Computed values

Fe9Be9AlSi8 (space group I4mm, #107)
functional: r²SCAN
ρ_calc: 5.34 g/cm³
energy above the lowest-energy combination of other phases: 45 meV/atom
cohesive energy (E_coh): 4.56 eV per atom
N(E_F): 0.21 per eV per atom

Be2O(NO3)2 (space group Pa-3, #205)
functional: G0W0 from r2SCAN
minimum direct G0W0 band gap (r2SCAN starting point): 4.96 eV
direct QP gap minus fundamental QP gap (G_0W_0 from r2SCAN): 0.00 eV

CoAlB (space group C2/m)
functional: r²SCAN
highest magnetic moment on any atom: 1.07 μB
saturation magnetization: 0.05 T
absolute DOS spin polarization at E_F: 0.00 %

C16H8N4Se (space group P2_1, #4)
functional: r2SCAN+D4
net magnetization: 0.00 Bohr magnetons per atom

SiSeF8 (space group P-1, #2)
functional: r2SCAN+rVV10
E_form: -2.60 eV per atom

Cu4TaO4 (space group P2_1/c, #14)
functional: r²SCAN
ρ_calc: 7.31 g/cm³
energy above the lowest-energy combination of other phases: 147 meV/atom
cohesive energy (E_coh): 5.19 eV per atom

TaN2 (space group Immm, #71)
functional: r²SCAN
net magnetization: 0.00 Bohr magnetons per atom

Th3P2N2 (space group I2_13, #199)
functional: HSE
computed direct band gap: 0.95 eV

(101) Mn3Te2Cl4 surface (space group Pnnm, #58)
functional: r2SCAN+rVV10
valence band maximum below the vacuum level: 5.55 eV

MnFeN2 (space group I-42d, #122), double counting: following, bands: r2scan, kelvin: 600
functional: r2SCAN+DMFT at 600 K
smaller of the magnetic-ion shares of the valence and conduction band edge states in DMFT, taken as 0 when no gap exists or a wide band sets it: 0.00 %

Sc2FeRu (space group Fm-3m, #225)
functional: r²SCAN
E_form: -0.26 eV per atom

NbCo2As3 (space group Pnma, #62)
functional: r2SCAN+rVV10
net magnetization: 0.00 Bohr magnetons per atom